formula & symmetry & system & method & result \\
\hline
Ba$_{3}$P$_{4}$ & Fdd2 & (010) slab, film 18.3 angstroms in thickness & HSE06@PBE & ionisation energy 3.16 eV \\
ordered Ga$_{0.5}$Al$_{0.5}$As & P3m1 & (11-20) slab, film 10.0 angstroms in thickness & PBE & ionisation energy 5.25 eV \\
zincblende aluminum monophosphide & F-43m & neutral P vacancy, 54-atom simulation cell, P-rich chemical potentials & MACE-MPA-0 (machine-learned potential) & E$_{f}$ 3.48 eV \\
Mg$_{2}$PCl & R3m & - & PBE & calculated max. energy gap near E$_{F}$ 0.269 eV; calculated ε(lowest unoccupied) − ε(highest occupied) 0.269 eV \\
ordered Mg$_{0.5}$Zn$_{0.5}$F$_{2}$ & Cmmm & neutral H interstitial, -2% equibiaxial strain parallel to (001) ({001} of the underlying tetragonal lattice), 24-atom simulation cell, pure elements as reservoirs & PBE & E$_{f}$ 3.00 eV \\
ordered W$_{0.75}$Mo$_{0.25}$Te$_{2}$ & P-6m2 & - & HSE06 & calculated max. energy gap near E$_{F}$ 1.175 eV; calculated ε(lowest unoccupied) − ε(highest occupied) 1.175 eV \\
TiNbAlC & P-3m1 & (10-10) slab, film 10.6 angstroms in thickness & PBEsol & DOS near E$_{F}$ (about ±0.2 eV) 0.641 states/eV per atom \\
Na$_{2}$ClF & P4/mmm & - & PBE & calculated energy band gap 5.15 eV \\
Al2PAs & R3m & (11-20) surface, 4.0 Å film & PBE & surface formation energy 0.62 J/m2 \\
ZrP2 & Pnma & (010) surface, 5.2 Å film & MACE-MPA-0 (machine-learned potential) & surface formation energy 1.31 J/m2 \\
L10 PtZn & P4/mmm & (110) slab, film 10.2 angstroms in thickness & PBE & mean nearest-neighbor separation 2.666 Å; film thickness t from the outermost nuclear positions 8.343 Å; shortest nearest-neighbor distance 2.622 Å \\
ordered GaP$_{0.2}$As$_{0.8}$ & R3m & (11-20) slab, film 6.0 angstroms in thickness & PBEsol & ionisation energy 5.08 eV \\